Calculated properties

Compound & Space group & Case & Method & Cell volume per atom [Å³ per atom] \\
\hline
cubic HfNbCr4 & F-43m, cubic & -1.5% equibiaxial strain in (110) & MACE-MPA-0 (machine-learned potential) & 14.3 \\
monoclinic CdHgZn4S4Se2 & Cm, monoclinic & - & Stillinger-Weber (force field) & 22.5 \\
tetragonal Mg6GaSn & P4/mmm, tetragonal & - & SevenNet-l3i5 (machine-learned potential) & 21.7 \\
tetragonal HfPtPdCu & I-4m2, tetragonal & +0.8% equibiaxial strain in (001) & GGA-PBEsol & 15.2 \\
monoclinic Al2NP & Cm, monoclinic & - & GGA-PBEsol & 14.7 \\
trigonal LuMn2O6 & P-31m, trigonal & - & optB88-vdW & 11.0 \\
orthorhombic ordered In0.25Al0.75P0.5As0.5 & Amm2, orthorhombic & uniaxial strain ε = +3.6% along [100] & GGA-PBEsol & 23.2 \\
monoclinic K2ThCl4IBr & Cm, monoclinic & - & MS0 & 36.3 \\